In6GaP5As2 [I4mm], +0.8% biaxial strain in the (001) plane | r²SCAN | cell volume per atom: 21.2 A^3/atom
W3MoO12 [I4mm], -3% biaxial strain in the (001) plane, other dimensions held | GGA-PBEsol | strain energy per atom: 43.64 meV atom⁻¹ | average in-plane normal stress (+ tensile, − compressive): -16.86 GPa